r2SCAN+rVV10 gives the reaction Hhfac → C5HF6O2* + H* (by C-H scission; Hhfac = hexafluoroacetylacetone (enol)) on W (110), bare (1.13 nm² cell) a C–H separation at the saddle point for the bond that breaks of 1.29 Å and a lower bound for the imaginary normal-mode frequency of the first-order saddle point of 494 cm-1.
r2SCAN+rVV10 gives the reaction HexSH → C6H13S* + H* (by C-H scission; HexSH = hexanethiol) on Ru (0001), bare (1.01 nm² cell) a C–H separation at the saddle point for the bond that breaks of 1.44 Å and a lower bound for the imaginary normal-mode frequency of the first-order saddle point of 895 cm-1.
r2SCAN+rVV10 gives the reaction ZnEt2 → C4H9Zn* + H* (by C-H scission; ZnEt2 = diethylzinc) on Mo (110), bare (1.12 nm² cell) a C–H separation at the saddle point for the bond that breaks of 1.66 Å, a lower bound for the imaginary normal-mode frequency of the first-order saddle point of 782 cm-1 and a ZPE(TS) − ZPE(separated reactants) of -0.19 eV.